ωB97X-D3(BJ) gives gas-phase ligand exchange between SiHCl3 and BBr3 to form SiBrCl3 and BHBr2 an activation entropy at 298 K and 1 bar (from separated reactants, singlet path) of -171.8 J/(mol K) and a zero-point contribution to the activation enthalpy (from separated reactants, singlet path) of 4.6 kJ/mol.
ωB97X-D3(BJ) gives the gas-phase protolysis Ni(CH2CHCH2)Cp + PH3 → Ni(CH2CHCH2)(PH2) + CpH an activation entropy at 298 K and 1 bar (from separated reactants, singlet path) of -152.8 J/(mol K) and a zero-point contribution to the activation enthalpy (from separated reactants, singlet path) of -0.8 kJ/mol.
ωB97X-D3(BJ) predicts that the gas-phase protolysis SiH(CH3)3 + CH3C(O)OH → SiH(CH3)2(OC(CH3)(O)) + CH4 has an activation entropy at 298 K and 1 bar (from separated reactants, singlet path) of -172.7 J/(mol K) and a zero-point contribution to the activation enthalpy (from separated reactants, singlet path) of -4.3 kJ/mol.
ωB97X-D3(BJ) gives the gas-phase silylation Ni(EtCp)2 + SiH4 → Ni(EtCp)(SiH3) + EtCpH (EtCpH: 1-ethylcyclopentadiene) an activation entropy at 298 K and 1 bar (from separated reactants, triplet path) of -147.6 J/(mol K) and a zero-point contribution to the activation enthalpy (from separated reactants, triplet path) of -1.9 kJ/mol.
ωB97X-D3(BJ) gives the gas-phase abstraction by CH3 from Ta(N(CH3)2)5, giving Ta(CH3NCH2)(N(CH3)2)4 + CH4 an activation entropy at 298 K and 1 bar (from separated reactants, doublet path) of -134.7 J/(mol K) and a zero-point contribution to the activation enthalpy (from separated reactants, doublet path) of -2.0 kJ/mol.
ωB97X-D3(BJ) gives the protonolysis reaction WOF4(g) + CH3SH(g) → WO(CH3S)F3(g) + HF(g) an activation entropy at 298 K and 1 bar (from separated reactants, singlet path) of -162.1 J/(mol K) and a zero-point contribution to the activation enthalpy (from separated reactants, singlet path) of -2.0 kJ/mol.
ωB97X-D3(BJ) predicts that the gas-phase reaction Rh(Me-amd)(CO)2 + Cl → Rh(CH3NC(CH3)NCH2)(CO)2 + HCl (Me-amd: N,N'-dimethylacetamidinate) has an activation entropy at 298 K and 1 bar (from separated reactants, doublet path) of -131.0 J/(mol K) and a zero-point contribution to the activation enthalpy (from separated reactants, doublet path) of -8.1 kJ/mol.
ωB97X-D3(BJ) predicts that the gas-phase insertion Pt(MeCp)(CH3)3 + SiHCl → Pt(SiHClCH3)(MeCp)(CH3)2 has an activation entropy at 298 K and 1 bar (from separated reactants, singlet path) of -198.4 J/(mol K) and a zero-point contribution to the activation enthalpy (from separated reactants, singlet path) of 10.4 kJ/mol.
ωB97X-D3(BJ) gives the gas-phase abstraction by CH3 from Al(N(CH3)2)3, giving Al(CH3NCH2)(N(CH3)2)2 + CH4 an activation entropy at 298 K and 1 bar (from separated reactants, doublet path) of -124.1 J/(mol K) and a zero-point contribution to the activation enthalpy (from separated reactants, doublet path) of -2.3 kJ/mol.
ωB97X-D3(BJ) predicts that gas-phase ligand exchange between BCl(CH2CH3)2 and Zn(C2H5)2 to form B(CH2CH3)3 and Zn(C2H5)Cl has an activation entropy at 298 K and 1 bar (from separated reactants, singlet path) of -200.8 J/(mol K) and a zero-point contribution to the activation enthalpy (from separated reactants, singlet path) of 5.4 kJ/mol.
ωB97X-D3(BJ) gives the abstraction SiH(CH3)3(g) + NH2(g) → SiH(CH2)(CH3)2(g) + NH3(g) an activation entropy at 298 K and 1 bar (from separated reactants, doublet path) of -129.0 J/(mol K) and a zero-point contribution to the activation enthalpy (from separated reactants, doublet path) of -2.5 kJ/mol.
ωB97X-D3(BJ) gives the gas-phase reaction CoCp2 + SiF(OSiH3)3 → CoCpF + Si(OSiH3)3(cyclo[CHCHCHCHCH]) (second reactant: a molecular model of a fluoride; surface modeled: silica) an activation entropy at 298 K and 1 bar (from separated reactants, quartet path) of -198.8 J/(mol K) and a zero-point contribution to the activation enthalpy (from separated reactants, quartet path) of 4.8 kJ/mol.
ωB97X-D3(BJ) predicts that the gas-phase protolysis W((CH3)3CN)2(N(CH3)2)2 + HCOOH → W((CH3)3CN)2(N(CH3)2)(HCOO) + HN(CH3)2 has an activation entropy at 298 K and 1 bar (from separated reactants, singlet path) of -199.7 J/(mol K) and a zero-point contribution to the activation enthalpy (from separated reactants, singlet path) of 2.3 kJ/mol.
ωB97X-D3(BJ) gives the gas-phase ligand exchange MoCp2Cl2 + BH3 → MoHCp2Cl + BH2Cl an activation entropy at 298 K and 1 bar (from separated reactants, singlet path) of -152.6 J/(mol K) and a zero-point contribution to the activation enthalpy (from separated reactants, singlet path) of 9.6 kJ/mol.